Calculated properties

Q: What does PBEsol give for an indium-on-lead substitution in Ra2PbTeO6 (space group Fm-3m) (1 in 4) (remark: doubtful)?
A: The energy of substitution is 0.01 eV.

Q: What does r2SCAN give for a (100) film of BaZn2InSn (about 9 Å thick (on the ordered crystal's own axes), with Ga for the outermost In)?
A: The N(E) within ~0.2 eV of E_F is 0.348 states/eV per atom.

Q: What does optPBE-vdW give for a (110)-oriented Ru2Pt2NiAl5 surface (space group P4/mmm) (6.4 Å film)?
A: The work function Φ is 4.90 eV.

Task: estimate the PBEsol result for a neutral Hf vacancy (site 1 of 2) in Hf4InTe8 (space group R-3m) (26-atom cell).
Answer: N(E) within ~0.4 eV of E_F 0.338 states/eV per atom

Task: estimate the r2SCAN+D3(BJ)-ATM result for an iodine-on-chlorine substitution in Ba3In2O5Cl2 (space group I4/mmm) (1 in 4).
Answer: calculated maximum bandgap in the neighbourhood of the Fermi energy 2.105 eV and calculated energy gap between occupied and unoccupied states 2.105 eV

Task: estimate the HSE06 result for TiV2MoSi2 (space group Pm).
Answer: calculated electronic band gap 0.00 eV

Task: estimate the optB88-vdW result for the (110) surface of Zr4NbZn5 (space group P4/mmm) (4.8 Å film) (remark: doubtful: it includes the strain energy of another functional's geometry).
Answer: surface energy per unit area 1.69 J m⁻²

Task: estimate the r2SCAN result for a palladium-on-gold substitution in B11 TiAu (space group P4/nmm) (1 in 16).
Answer: length of lattice vector a 3.320 angstrom, c-axis length 6.082 angstrom, average distance from the dopant site to its 14 nearest neighbors 2.970 angstrom and change in average atomic volume -0.405 %

Task: estimate the r2SCAN+rVV10 result for a (101)-oriented LaNi4Si2 surface (space group I4/mcm) (5.1 Å film).
Answer: surface energy per unit area 1.71 J m⁻²

Task: estimate the HSE06 result for a (100)-oriented Li4IrO5 surface (space group I4/m) (9.9 Å film) (remark: doubtful: the cell's symmetry or starting geometry may have kept it from a lower structure).
Answer: work function Φ 5.92 eV

Q: What does r2SCAN give for a vanadium-on-zirconium substitution in rocksalt zirconium(III) nitride (12.5% V)?
A: The length of lattice vector a is 4.553 angstrom, the average distance from the dopant site to its 6 nearest neighbors is 2.256 angstrom and the change in average atomic volume is -2.275 %.

Q: What does HSE06 give for a (110)-oriented Zr3Ti2Zn surface (space group P4/mmm) (8.6 Å film)?
A: The N(E) within ~0.2 eV of E_F is 0.999 states/eV per atom.

Q: What does SevenNet-l3i5+D3(BJ) (machine-learned potential) give for SrCa2Mg3O6 (space group C2/m)?
A: The Voigt–Reuss–Hill shear modulus is 71.49 GPa, the Young's modulus (Voigt–Reuss–Hill average) is 177.5 GPa, the highest Γ-point phonon frequency of the simulation cell is 536.9 cm^-1, the mixing energy relative to SrCa5O6 and SrMg5O6 in the C2/m structure is 54.54 meV per atom, the VRH Poisson's ratio is 0.241 and the longitudinal sound velocity v_l (polycrystalline) is 7.406 km s⁻¹.

Q: What does r2SCAN+SOC give for a (100)-oriented IrPd3 surface (space group I4/mmm) (3.9 Å film)?
A: The N(E) within ~0.2 eV of E_F is 1.684 states/eV per atom.

Q: What does LDA give for a neutral aluminum-on-calcium antisite defect (13-fold site) in Ca3Ga4Al2 (space group C2/m) (27-atom cell)?
A: The N(E) within ~0.4 eV of E_F is 0.405 states/eV per atom.

Q: What does r2SCAN give for a (100)-oriented Sc3FeC4 surface (space group Immm) (5.0 Å film)?
A: The work function Φ is 3.69 eV.